r²SCAN gives the (0001) surface of Hg4Ti2Te3S (P-3m1) a surface formation energy of 0.0 J m⁻². HSE06 predicts that V2Mo2O11 (C2/m) has a calculated min. direct gap of 2.19 eV and a calculated E_g (with SOC) of 1.79 eV.